DFT results

Q: What does DFT (r2SCAN) give for Nb₇NiSi₈ (Pm)?
A: The density is 6.477 g/cm³, the mean distance to the nearest neighbour is 2.468 Å, the lattice constant a is 6.447 Å, the lattice constant b is 3.703 Å, the lattice constant c is 10.03 Å and the β of the conventional cell is 91.33 °.